First-principles data

RPBE//r2SCAN+rVV10 gives the ligand transfer F* + SiF3Cl → Cl* + SiF4, which hands Cl to a top Ga atom (originally bonded to 3 F and 2 O) on fluorinated β-Ga2O3(010), with 11.6 F per nm² (1.37 nm² cell) (remark: not checked against measurements; includes a rearrangement after desorption; the ligand ends on another atom; the surface is metastable, as it has a lower form) a desorption energy of the volatile product of -1.40 eV.

r2SCAN+rVV10 predicts that the reaction O-H* + As(NMe2)3 → O-As(NMe2)2* + HNMe2 (first ligand exchange) on α-Al2O3(0001) hydroxylated to 15.3 bridging OH/nm² (1.37 nm² cell) (remark: not checked against measurements; includes a rearrangement after desorption) has an E_des of the gas-phase product of -0.83 eV.

RPBE//r2SCAN+rVV10 predicts that the etch step *Ir + *OH + HF(g) → *Ir-F + H2O(g) (HF turning OH into H2O; once the site has reacted with 1 HF) on clean IrO2(110) surface (1.20 nm² cell) (remark: not checked against measurements; a better way to the gas may need less; a structure isn't fully relaxed; its electronic state is in doubt; other bonds change too) has a desorption energy of the volatile product of 1.53 eV.

HSE06-D3(BJ)//r2SCAN+rVV10 gives the reaction O-H* + O-ZrBr3* → (O)2ZrBr2* + HBr (later ligand exchange; following O-H* + ZrBr4 → O-ZrBr3* + HBr; the grafted Zr is bonded to two O and one OH of the surface) on hydroxylated monoclinic ZrO2(-111) surface with a bridging OH density of 4.5 nm⁻² (1.33 nm² cell) (remark: not checked against measurements; may be largely strain) a desorption energy of the gas-phase product of 0.64 eV.

r2SCAN+rVV10 predicts that the reaction N-H* + Sn(iPr)(NMe2)3 → N-Sn(iPr)(NMe2)2* + HNMe2 (first ligand exchange) on β-Si3N4(0001) with 6.0 NH2 and 6.0 NH per nm² (1.50 nm² cell) (remark: not checked against measurements; includes a rearrangement after desorption) has an E_des of the gas-phase product of -0.39 eV.

rev-vdW-DF2//r2SCAN+rVV10 predicts that the etch step *La + *OH + HCl(g) → *La-Cl + H2O(g) (HCl turning OH into H2O) on hydroxylated hexagonal La2O3(0001), with 10.0 OH per nm² (1.20 nm² cell) (remark: not checked against measurements; includes a rearrangement after desorption; the surface has many forms, and lower ones may exist; the surface is metastable, as it has a lower form) has a desorption energy E_des of the volatile product of 0.31 eV.

r2SCAN+rVV10 gives the reaction F* + BF2* → BF3 (ligand's removal by a reducing agent's fragment; following BF3 → BF2* + F*; the grafted B is bonded to one Al of the surface) on clean Al(111) (1.10 nm² cell) (remark: not checked against measurements; includes a rearrangement after desorption) a desorption energy of the gas-phase product of -0.12 eV.

HSE06-D3(BJ)//r2SCAN+rVV10 gives the etch step (*O)SiF3 + ClF3(g) → *OClF2 + SiF4(g) (ClF3 breaking the last Si-O back bond; once the site has reacted with 2 HF) on amorphous SiO2 with 4.1 F per nm² (at the Si that starts bonded to F at 1.56, F at 1.57, F at 1.57 and O at 1.60 Å, whose 1.60 Å bond breaks, 1.45 nm² cell) (remark: not checked against measurements; a better way to the gas may need less; one patch of a glass that a learned potential made; one site of one small amorphous model; the surface is metastable, as it has a lower form) a desorption energy E_des of the volatile product of 0.38 eV.